First-principles data

| formula | space group | system | theory | remark | result | experimental value |
|---|---|---|---|---|---|---|
| single gas-phase pair of neutral Al and Sn atoms | - | lab energies for Sn on stationary Al, classical scattering off the repulsive wall of the lowest electronic state found | scalar-relativistic r2SCAN | not checked against measurements; the basis may hold a barely bound electron too tightly | nuclear stopping power per unit atomic number density at 16199 eV 2730 eV Å² | - |
| amorphous InGaZnO4 with a low mass density of 5.24 g cm⁻³ | - | In atom (neighbours O at 2.03, 2.09, 2.14, 2.19 and 2.34 Å; H at 2.29 Å; nearest metal Ga at 2.99 Å; 2.29 Å from the defect) at interstitial H (charge 0; as H on metal; nearest metals In at 2.3 Å, Ga at 3.1 Å, In at 3.1 Å, Zn at 3.2 Å and In at 3.2 Å) | r²SCAN | a learned potential made the glass; this form is never the stable one in HSE06 | atomic s spin population ρs in the PAW sphere -0.009 electrons; p-orbital spin population in the atom's PAW sphere 0.000 electrons; atomic d spin population ρd within the PAW radius 0.011 electrons | - |
| triclinic HfZrO4 | P-1, No. 2 | Si dopant on a Hf site (SiHf), alloy with an ordered atomic arrangement | HSE06 | a charge may not be stable; the host's gap may be too narrow | E(0/-) - E_VBM 4.76 eV; E_CBM - E(0/-) 0.68 eV; E(-/2-) - E_VBM 4.92 eV; E_CBM - E(-/2-) 0.53 eV | - |
| Cu2O(100) with 5.6 bridging OH/nm² (model of native copper oxide) | - | reaction HfCl4 → HfCl3* + Cl* (with one of the surface's OH pulled off it and onto the Hf), 1.43 nm² supercell, gas pressure 10 Pa | transition-state theory on rev-vdW-DF2//r2SCAN+rVV10 | this method missed its lab check on sticking probabilities; a lower path may exist; the product can fall back, so it assumes a further step that takes 1 s | log10 of net reaction events per site per second at 150 °C, disregarding competing reactions 3.6; log10 of net reaction events per site per second at 250 °C, disregarding competing reactions 2.0; log10 of net reaction events per site per second at 350 °C, disregarding competing reactions -0.2; log10 of net reaction events per site per second at 450 °C, disregarding competing reactions -1.9 | - |
| amorphous multicomponent oxide with In, Ga and Zn cations in a mole ratio of 1:1:4 | - | Zn atom (neighbours O at 1.98, 2.02, 2.08 and 2.24 Å; nearest metal Zn at 2.96 Å; 1.9 Å from the defect) at an O vacancy (charge +1; the missing O was bonded to 3 Zn; nearest metals Zn at 1.9 Å, Zn at 1.9 Å, Zn at 2.5 Å, Zn at 3.0 Å and Zn at 3.0 Å) | r²SCAN | not checked against measurements; a learned potential made the glass; it may ionize in a larger cell; the isotropic part lacks core polarization; this form is never the stable one in HSE06 | isotropic ⁶⁷Zn hyperfine coupling constant 163 MHz; ⁶⁷Zn hyperfine coupling Axx (smallest-magnitude principal value) 156 MHz; principal ⁶⁷Zn HFCC (middle in magnitude) 158 MHz; ⁶⁷Zn hyperfine tensor eigenvalue of greatest magnitude 174 MHz | - |
| transition state in the aqueous cleavage of the Zn-O bond of Zn(OH)(H2O)2-OSn(OH)3 (a cluster model of an oxide of In, Ga, Zn or Sn, such as IGZO or ITO) by OH⁻ | - | 3 further explicit waters, etchant at 1 mol/L, hydrolysis; at this point: Zn-O breaks | B3LYP-D4/C-PCM | - | Zn–O distance to the leaving group 2.622 Å; magnitude of the imaginary frequency ν‡ 66 cm-1 | - |
| SiI2OH adsorbed on Si-terminated hexagonal MoSi2(10-11) | - | - | rev-vdW-DF2 | - | shortest O–Si bond length between adsorbate and surface 1.88 Å; shortest Si–Mo bond length between adsorbate and surface 2.46 Å; shortest Si_ads–Si_surf distance 2.77 Å; O–H bond length in the adsorbate 0.98 Å; O–Si bond length in the adsorbate 1.85 Å; longest Si–I bond in the adsorbed species 2.61 Å | - |
| gas-phase reaction W(NtBu)2H(NMe2) → W(NtBu)2 + HNMe2 | - | - | PBE0-D3(BJ) | - | magnitude of the imaginary frequency at the transition state 1087 cm-1; d(W-H) of the breaking bond in the transition state 1.872 Å; d(W-N) of the breaking bond in the transition state 2.060 Å; length of the incipient N-H bond at the first-order saddle point 1.275 Å | - |
| HCHO on EtCp-precovered Ru(0001) (1.9 EtCp/nm²) | - | simulation cell of 1.59 nm² in the surface plane | RPBE//rev-vdW-DF2 | the same calculation in rev-vdW-DF2 missed its lab check on clean surfaces; the clean surface's cell may differ in width | change in adsorption energy relative to the clean surface (positive = weaker binding) 0.10 eV | - |
| bare Al(111) following bromine adsorption, 4.8 × 10¹⁴ cm⁻² Br added | - | reaction HBr(g) → Br(surface) + 1/2 H2(g), lateral cell area of 0.83 nm² | RPBE//r2SCAN+rVV10 | r2SCAN+rVV10 missed its lab check; a rebuilt layer, which a real surface needn't reach | mean reaction energy between zero coverage and this coverage -0.97 eV | - |
| conversion of adsorbed Al(CH3)2 and adsorbed IrF6 into adsorbed Al(CH3)2F and adsorbed IrF5 on Al/Ir-terminated IrAl(110) | - | - | r2SCAN+rVV10//rev-vdW-DF2 | this method puts whole depositions too far uphill; the surface itself rearranges | surface reaction energy ΔE, each adsorbate in its own cell -3.02 eV | - |
| amorphous Si3N4 with 4.3×10¹⁴ cm⁻² NH2 and 4.3×10¹⁴ cm⁻² NH | - | (diisopropylamino)silane adsorbed, lateral cell area: 1.16 nm² | r2SCAN+rVV10 | one patch of a glass that a learned potential made; the slab has a lower form | change in surface dipole moment per simulation cell upon adsorption (positive when its positive end faces outward) 0.04 e Å; ZPVE contribution to the adsorption energy 0.03 eV; harmonic-limit adsorption entropy at 250 °C, 1 bar -185 J/(mol K) | - |
| the gas-phase reaction InH3 → InH2 + H | - | - | PBE0-D3(BJ) | not checked against measurements | bond dissociation enthalpy at 298 K 288.2 kJ mol⁻¹; reaction entropy at 298 K and 1 bar 120 J/(mol K) | - |
| polar orthorhombic (Pca21) Hf0.5Zr0.5O2 with Zn on 3.12% of the cation sites and compensating vacancies on 1.56% of the O sites | - | (001) film at 0% biaxial strain, one quasi-random Zr16Hf15ZnO63 cell | PBEsol | not checked against measurements | mean strain-clamped static permittivity, electronic plus ionic 24.3; static dielectric constant perpendicular to the film plane at constant strain 25.6; one third of the trace of the optical dielectric tensor 5.29; εaa(0) at fixed strain, a being the long axis 21.1; ε22^S (static) 26.2; κ along the polar axis c (static, fixed strain) 25.6 | - |
| single gas-phase pair of neutral Ar and Ga atoms | - | lowest state identified, atoms colliding head-on, vs. initial relative kinetic energy | scalar-relativistic MP2 | not checked against measurements | closest-approach distance at 1000 eV 0.514 Å | - |
| tetragonal Pt2Si | I4/mmm, No. 139 | (112) slab, axes: 4.0 × 4.0 × 6.0 Å | r2SCAN+rVV10//rev-vdW-DF2 | not checked against measurements | work function 5.38 eV | Pt2Si (I4/mmm): work function 5.6 eV |
| a-GaZnO (Ga:Zn = 1:2) | - | O atom (neighbours Ga at 1.82 Å (which has 4 O), Zn at 1.93 Å (4 O), Zn at 1.93 Å (4 O); 3.33 Å from the defect) at an O vacancy holding one H (charge +1; as H on metal; the missing O was bonded to 1 Ga and 3 Zn; nearest metals Ga at 1.8 Å, Zn at 1.9 Å, Zn at 2.4 Å, Zn at 3.0 Å and Zn at 3.2 Å) | r²SCAN | such values missed their lab check; a learned potential made the glass; the sign means little, as η is near 1 | oxygen-17 quadrupolar coupling C_Q 4.45 MHz; EFG asymmetry parameter η 0.99 | - |
| SeBr⁺ formation from gas-phase SeHBr (e⁻ + SeHBr → SeBr⁺ + H + 2e⁻) | - | - | r2SCAN-D4//ωB97X-D3(BJ) | not checked against measurements | Eth (thermochemical, 0 K) 11.92 eV | - |
| dissociative electron ionisation of an isolated PtBr2(CO)2 molecule into PtBr2(CO)⁺, neutral CO and 2 outgoing electrons | - | - | PBE0-D3(BJ)//ωB97X-D3(BJ) | not checked against measurements | Eth (thermochemical, 0 K) 11.10 eV | - |
| reaction RhCl(PF3)2(g) + 1/2 H2O(g) → Rh(s) + 2 PF3(g) + 1/4 O2(g) + HCl(g) | - | - | RPBE//rev-vdW-DF2 | this method missed its lab check, putting depositions too far uphill | E_elec(products) − E_elec(reactants) 1.27 eV; Gibbs free energy of reaction at 200 °C and 1 bar partial pressure of each gas -0.09 eV; Gibbs free energy of reaction at 300 °C and 1 bar partial pressure of each gas -0.34 eV; Gibbs free energy of reaction at 400 °C and 1 bar partial pressure of each gas -0.57 eV | - |
| Si36N22C28H54 model of a-SiCN:H at 39 at% H | - | reaction Si-H + NH3 → Si-NH2 + H2 of one molecule with one Si-H bond, attack at Si bearing 2 H and 2 C, leaving H attached to 1 Si, one 1.49 Å bond chosen as representative | PBE0-D3(BJ) on r2SCAN+rVV10 geometries | the same calculation in r2SCAN+rVV10 missed its lab check on reaction energies; the glass is a bond-switching model; includes a lasting rearrangement of the glass | ΔEr (free gas + empty glass → reacted glass + free gaseous byproduct, < 0 if favorable) -0.33 eV | - |
| AlMe2(OiPr) adsorbed on Si(100)-(2×1), with one OH and one H on each dimer, and every OH on the same side of the row | - | molecularly adsorbed at 0.85 per nm² | ωB97M-V//r2SCAN+rVV10 | not checked against measurements; counts from the monomer, though the vapour can be largely dimers | adsorbate binding energy Eb (more negative = stronger binding) -1.76 eV | - |
| amorphous multicomponent oxide with In, Ga and Zn cations in a mole ratio of 1:3:2 | - | O atom (bonded to 3 Ga and 1 Zn; 3.32 Å from the defect) at an O vacancy (charge 0; the missing O was bonded to 3 Ga; nearest metals Ga at 1.4 Å, Ga at 1.6 Å, Ga at 3.3 Å, Zn at 3.3 Å and Zn at 3.3 Å) | HSE06 on r2SCAN geometries | such values missed their lab check; a learned potential made the glass | oxygen-17 quadrupolar coupling C_Q -3.31 MHz | - |
| the reaction C2H2* → CHC* + H* on Al-terminated θ-CuAl2(001) precovered with 13.7 O per nm² | - | 1.46 nm² cell | RPBE//rev-vdW-DF2 | the surface itself rearranges; the layer rearranges into a lower form than its reference; the layer has a lower arrangement that the search missed; counts from the reactant's rearranged layer; may include a further rebuilding of the surface | ETS − E(separately adsorbed products) 3.01 eV | - |
| gas-phase reaction BBr3 + H2O → BBr2(OH) + HBr | - | - | transition-state theory on PBE0-D3(BJ) | not checked against measurements; the barrier from the reactants' complex may be much higher | log10(k′/s⁻¹), with k′ the pseudo-first-order rate constant at 100 Pa co-reactant and 200 °C 0.6; log10(k′/s⁻¹), with k′ the pseudo-first-order rate constant at 100 Pa co-reactant and 300 °C 1.0; log10(k′/s⁻¹), with k′ the pseudo-first-order rate constant at 100 Pa co-reactant and 400 °C 1.3 | - |
| gas-phase reaction Ta(tBu)F4 → TaF4 + tBu | - | - | a collision-limit estimate on r2SCAN-D4//PBE0-D3(BJ) | not checked against measurements | log10 of an upper bound on the high-pressure rate constant in s⁻¹ at 200 °C -5.7; log10 of an upper bound on the high-pressure rate constant in s⁻¹ at 300 °C -1.3; log10 of an upper bound on the high-pressure rate constant in s⁻¹ at 400 °C 1.8 | - |
| zinc-blende SiGe | F-43m | B on Ge's site next to a vacancy of Si, an ordered alloy, charge -1, spin 1, about C3v symmetry, nucleus: Ge with 4 Si at 2.40 to 2.41 Å, 4.08 Å from the atom with the most spin, mean of 3 alike | HSE06 | the ground state is unsure; the isotropic part lacks core polarization | ⁷³Ge isotropic HF parameter a -4.19 MHz; ⁷³Ge dipolar hyperfine constant T (A∥ = a_iso + 2T) -0.77 MHz | - |
| amorphous SiO2 with 4.1 OH/nm² | - | reaction O-[C4H12NSi]* + AlMe3 → O-AlMe2* + [C4H12NSi]Me (AlMe3 = trimethylaluminium) at a full inhibitor layer of bis(dimethylamino)dimethylsilane (bound by SiMe2(NMe2)2 + H* → SiC4H12N* + C2H7N; 2.1 per nm²), lateral cell area: 1.45 nm² | r2SCAN+rVV10 | not checked against measurements; one patch of a glass that a learned potential made; other bonds change too; the slab has a lower form | ΔE_rxn (separated reactants → separated products) -1.07 eV | - |
| CH4 adsorbed on a free monolayer of MoS2 | - | coverage 0.72 per nm², intact | r2SCAN+rVV10 | not checked against measurements | adsorbate binding energy Eb (more negative = stronger binding) -0.12 eV | - |
| sapphire (Al2O3) | - | Pd dopant on an Al site (PdAl), lowest formation energy configuration for each q | HSE06 | the supercell may bias an open shell's anisotropy; not checked against measurements | (0/-1) charge transition level above the VBM at -1.5% hydrostatic volume change 3.709 eV; (0/-1) charge transition level above the VBM at +1.5% hydrostatic volume change 3.545 eV; CTL (0/-1) referenced to the valence band edge, -2% in-plane biaxial strain on (001) 3.756 eV; CTL (0/-1) referenced to the valence band edge, +2% in-plane biaxial strain on (001) 3.282 eV; ε(0/-1) − E_VBM for the lowest-energy orientation under [100] uniaxial stress at -1% strain 3.675 eV; ε(0/-1) − E_VBM for the lowest-energy orientation under [100] uniaxial stress at +1% strain 3.594 eV | - |
| the reactant complex of the gas-phase protolysis RhCl(PF3)2 + HI → RhI(PF3)2 + HCl | - | singlet | ωB97X-D3(BJ) | - | distance between the H and Cl atoms that become bonded in the reaction 2.73 Å; Mayer bond order (MBO) of the H–Cl bond created during the reaction 0.03 | - |
| gas-phase reaction CrCl4 → CrCl3 + Cl | - | - | a collision-limit estimate on r2SCAN-D4//PBE0-D3(BJ) | not checked against measurements | log10 of an upper bound on the high-pressure rate constant in s⁻¹ at 200 °C -14.8; log10 of an upper bound on the high-pressure rate constant in s⁻¹ at 300 °C -9.3; log10 of an upper bound on the high-pressure rate constant in s⁻¹ at 400 °C -5.3 | - |